{"compound": "the reaction SiH3Cl* → SiH3* + Cl* on Ni/Si-terminated NiSi(111) precovered with 0.6 iPr-dad per nm²", "system": "1.54 nm² cell, iPr-dad: 1,4-diisopropyl-1,4-diazabutadiene", "method": "rev-vdW-DF2", "remark": "the saddle is mainly another motion than the bond's breaking; further bonds break past the saddle", "Si-Cl distance in the transition state (breaking bond) [Å]": 2.12, "magnitude of the transition state's imaginary frequency (rigid slab) [cm-1]": 35, "net Bader charge on the adsorbate in the transition state [e]": -0.10, "zero-point correction to the forward barrier [eV]": -0.01}
{"compound": "SiH₂Cl₂* dissociation into SiH₂Cl* and Cl* on Si-terminated TaSi₂(101̄2) with 15.7 preadsorbed F atoms per nm²", "system": "slab cell with a surface area of 1.53 nm²", "method": "rev-vdW-DF2", "remark": "the layer has a lower arrangement that the search missed; the surface itself rearranges; counts from the reactant's rearranged layer; the top may be too high, as its layer is in a higher form than the reactant's; the search may have missed a lower arrangement of the layer; may include a further rebuilding of the surface", "Si-Cl distance in the transition state (breaking bond) [Å]": 2.23, "magnitude of the transition state's imaginary frequency (rigid slab) [cm-1]": 158, "net Bader charge on the adsorbate in the transition state [e]": -0.10, "zero-point correction to the forward barrier [eV]": -0.03}